Computed values

Cr3Si on top of InGaAs2(110) by DFT (r2SCAN) => interface energy per unit area 2.22 J m⁻²
NiSi on top of InP(110) by DFT (r2SCAN) => interface energy per unit area 0.957 J m⁻²
Eu on top of Cd2SeTe(001) by DFT (r2SCAN) => interface energy per unit area -5.31 J m⁻²
In on top of InAlP2(110) by DFT (r2SCAN) => interface energy per unit area 0.410 J m⁻²
Ag on top of ZnTe(001) by DFT (r2SCAN) => interface energy per unit area 0.596 J m⁻²
Na on GaAs(001) by DFT (r2SCAN) => interface energy per unit area -0.542 J m⁻²
C49-TiSi2 on BP(110) by DFT (r2SCAN) => interface energy per unit area 1.73 J m⁻²
ScSi on AlSb(001) by DFT (r2SCAN) => interface energy per unit area 0.206 J m⁻²
Ta2Si on top of Si(100) by DFT (r2SCAN) => interface energy per unit area 1.51 J m⁻²
TiAl on top of CdTe(001) by DFT (r2SCAN) => interface energy per unit area 0.503 J m⁻²
Sc3Si5 on top of AlGaAs2(110) by DFT (r2SCAN) => interface energy per unit area 0.172 J m⁻²
YSi on top of Si(111) by DFT (r2SCAN) => interface energy per unit area 0.845 J m⁻²
MoSi2 on top of BAs(110) by DFT (r2SCAN) => interface energy per unit area 2.01 J m⁻²
Pd2Si on top of AlGaSb2(110) by DFT (r2SCAN) => interface energy per unit area 0.497 J m⁻²
Hf on top of AlGaAs2(110) by DFT (r2SCAN) => interface energy per unit area -0.368 J m⁻²
TiN on InGaP2(110) by DFT (r2SCAN) => interface energy per unit area 1.60 J m⁻²
Pb on top of Ge(111) by DFT (r2SCAN) => interface energy per unit area 0.454 J m⁻²
Pd2Si on top of CdTe(001) by DFT (r2SCAN) => interface energy per unit area 0.879 J m⁻²
Cr3Si on top of InAlAs2(110) by DFT (r2SCAN) => interface energy per unit area 2.31 J m⁻²
Rh on top of Ga2AsP(001) by DFT (r2SCAN) => interface energy per unit area -0.462 J m⁻²
Mg on top of InAlP2(001) by DFT (r2SCAN) => interface energy per unit area -0.109 J m⁻²
V3Si on InGaP2(001) by DFT (r2SCAN) => interface energy per unit area 0.0640 J m⁻²
RhSi on InAlP2(110) by DFT (r2SCAN) => interface energy per unit area 1.14 J m⁻²
IrSi on top of InGaAs2(001) by DFT (r2SCAN) => interface energy per unit area 1.29 J m⁻²